When a surface Al atom (bonded to 6 O; 0.7 Å below the adsorbate-free surface's top heavy atom) beside reacted SF4 (split into F3S (on O) and F (on Al)) on Al2O3(0001) (α phase, clean surface) (surface coverage 0.73 nm⁻²) is calculated with PBEsol ΔSCF on r²SCAN+rVV10 geometries (remark: its lab check passed, but had no case like this; its calibration, in a metal, may not carry over; other products may be lower), the core-level Al 2p3/2 binding energy (from the vacuum level of the adsorbate-free surface, calibrated to one measured line) is 78.34 eV.